Calculated properties

With transition-state theory on HSE06-D3(BJ)//r²SCAN+rVV10, we obtain for the reaction Ru(tmm)(CO)3 → Ru(tmm)(CO)2* + CO (Ru(tmm)(CO)3 = tricarbonyl(trimethylenemethane)ruthenium) at a full inhibitor layer of trimethoxy(propyl)silane (bound by Si(nPr)(OMe)3 + H* → SiC5H13O2* + CH4O; 2.8 per nm²) on amorphous SiO2 surface with an OH density of 4.1 nm⁻² (1.45 nm² slab cell, gas phase at 10 Pa) (remark: not checked against measurements; a structure isn't fully relaxed; from a constrained structure, not a true saddle; one patch of a glass that a learned potential made; the final products' energy is unknown; the slab has a lower form; with estimated vibrations) a log10 of net reaction events per site per second at 150 °C, disregarding competing reactions of -77.8, a log10 of net reaction events per site per second at 250 °C, disregarding competing reactions of -63.3 and a log10 of net reaction events per site per second at 350 °C, disregarding competing reactions of -53.4.
With transition-state theory on optB88-vdW//r²SCAN+rVV10, we obtain for the reaction [CHO2]* + HfCl4 → Cl* + [CHO2]HfCl3 at a full inhibitor layer of HCOOH (bound by HCOOH + NH2* → CHO2* + NH3; 4.3 per nm²), less one molecule per cell, on amorphous Si3N4, surface groups: 4.3 NH2/nm² + 4.3 NH/nm² (1.16 nm² slab cell, gas phase at 10 Pa) (remark: not checked against measurements; an unconfirmed saddle; its edge-sharing tetrahedra may be unusually reactive; one patch of a glass that a learned potential made; the slab has a lower form; with estimated vibrations) a log10 of net reaction events per site per second at 150 °C, disregarding competing reactions of -3.4, a log10 of net reaction events per site per second at 250 °C, disregarding competing reactions of 0.3 and a log10 of net reaction events per site per second at 350 °C, disregarding competing reactions of 1.1.
Calculations on the reaction RuO4 → RuO3* + O* at a full inhibitor layer of isopropanol (bound by iPrOH → C3H7O* + ½ H2; 3.8 per nm²), less one molecule per cell, on bare Ru(0001) (1.57 nm² cell, gas at 10 Pa) with transition-state theory on r²SCAN+rVV10 (remark: not checked against measurements; an unconfirmed saddle; with estimated vibrations) yield a log10 of net reaction events per site per second at 150 °C, disregarding competing reactions of 4.3, a log10 of net reaction events per site per second at 250 °C, disregarding competing reactions of 4.3 and a log10 of net reaction events per site per second at 350 °C, disregarding competing reactions of 4.2.